{"compound": "one Ag atom on free-standing monolayer h-BN with a 21.8° tilt boundary of pentagons and heptagons, with N-N bonds", "system": "where it lands from below", "method": "r2SCAN+rVV10", "net Bader charge of Ag [e]": 0.02, "site-projected moment of Ag (Hirshfeld scheme) [μ_B]": 0.83, "total magnetization [μ_B]": 1, "r_min(Ag–B) [angstrom]": 2.67}